Computed values

When gaseous GeFBr (name: bromofluorogermylene) is calculated with binary-encounter-Bethe (BEB) theory on G0W0 levels//ωB97X-D3(BJ) (remark: not checked against measurements), the electron-impact ionization rate coefficient (Maxwellian electrons, kT = 2 eV) is 2.4e-16 m³/s, the electron-impact ionization rate coefficient (Maxwellian electrons, kT = 3 eV) is 2e-15 m³/s, the electron-impact ionization rate coefficient (Maxwellian electrons, kT = 5 eV) is 1.3e-14 m³/s and the electron-impact ionization rate coefficient (Maxwellian electrons, kT = 10 eV) is 6.4e-14 m³/s.